First-principles data

hexagonal WC (P6̄m2), freestanding (0001) thin film (t = 4.12 nm), 29-layer slab, W-terminated on both sides; PBEsol + non-self-consistent spin-orbit coupling on rescaled r2SCAN geometries; N(E_F) 0.178 states/(eV atom)
hexagonal Ru (P6₃/mmc), phosphorus atoms randomly occupying ruthenium lattice sites, c = 3.1/100 per lattice site; PBEsol; N(E_F) 0.79 states/(eV atom)
orthorhombic PtSi (Pnma), random vacancies on the Si sublattice, 6% of Si sites, equivalent to 3.0 per 100 total lattice sites; LDA on PBEsol geometries (remark: the perfect host distorts too); N(E_F) 0.24 states/(eV atom)
CoSi2 (Fm-3m), free-standing 3.01 nm thick (110) film, 16 atomic layers; r²SCAN; N(E_F) 0.370 states/(eV atom)